First-principles data

formula, case, theory, remark, optical (vertical) transition level ε_opt(+1→0) with respect to the valence band maximum of amorphous In2O3 [eV], "structural relaxation energy after vertical charging, q = +1 to q = 0 [eV]", optical (vertical) transition level ε_opt(0→+1) with respect to the valence band maximum of amorphous In2O3 [eV], "structural relaxation energy after vertical charging, q = 0 to q = +1 [eV]", ΔQ between the relaxed geometries of charge states +1 and 0 [amu^½ Å]
oxygen vacancy (V_O) close to the interface between amorphous HfO2 and amorphous In2O3, "0.6 Å into the amorphous In2O3 from interface 1, at a site bonded to 1 Hf + 2 In", HSE, one site in one model; a metastable level; the glass itself may hold the carrier; this method missed its lab check; includes rebonding, 2.77, 0.87, 0.79, 1.11, 5.2